DFT results

We ran PBEsol on HSE06 geometries on Ni on Sn's site in rutile SnO2 [P42/mnm] (charge -1, spin 3/2, about D2h symmetry, nucleus: Sn with 6 O at 2.04 to 2.09 Å, 3.15 Å from the atom with the most spin, mean of 2 alike) (remark: the ground state is unsure; the isotropic part lacks core polarization) and found that its a_iso(¹¹⁹Sn) is 66.7 MHz and its A_dip(¹¹⁹Sn) (A∥ = A_iso + 2A_dip) is -1.63 MHz.
We ran r²SCAN on HSE06 geometries on a Nb dopant on a Hf site neighboring a Sn dopant on a Hf site in monoclinic HfO2 [#14] (charge -2, spin 1/2, about C1 symmetry, nucleus: Sn with 3 O at 2.15 to 2.25 Å, part of the defect, 3.22 Å from the atom with the most spin) (remark: the isotropic part lacks core polarization) and found that its a_iso(¹¹⁹Sn) is 423 MHz and its A_dip(¹¹⁹Sn) (A∥ = A_iso + 2A_dip) is -1.03 MHz.
When a Mg substitutional neighboring a Sn substitutional in cubic diamond (C) (charge +2, spin 1, about C3v symmetry, nucleus: Sn with 6 C at 2.01 to 2.29 Å and 1 Mg at 2.25 Å, part of the defect, 2.01 Å from the atom with the most spin) is calculated with HSE06 (remark: probably depends on the cell's size; the isotropic part lacks core polarization), the a_iso(¹¹⁹Sn) is 889 MHz and the A_dip(¹¹⁹Sn) (A∥ = A_iso + 2A_dip) is 18.9 MHz.
When a Sn dopant on a Mg site in periclase (MgO) (charge +1, spin 1/2, about Oh symmetry, nucleus: Sn with 6 O at 2.18 Å, part of the defect and with the most spin) is calculated with PBEsol on HSE06 geometries (remark: this charge is never the stable one; the isotropic part lacks core polarization), the a_iso(¹¹⁹Sn) is -21437 MHz and the A_dip(¹¹⁹Sn) (A∥ = A_iso + 2A_dip) is 0.00 MHz.
We ran DD-PBE0 on HSE06 geometries on a Sn dopant on a Ga site neighboring interstitial O in monoclinic Ga2O3 (charge 0, spin 1/2, on the Ga site with 6 O at a mean 2.00 Å, about C1 symmetry, nucleus: Sn with 7 O at 2.04 to 2.20 Å, part of the defect, 2.2 Å from the atom with the most spin) (remark: this charge is never the stable one; the isotropic part lacks core polarization) and found that its a_iso(¹¹⁹Sn) is 385 MHz and its A_dip(¹¹⁹Sn) (A∥ = A_iso + 2A_dip) is 12.9 MHz.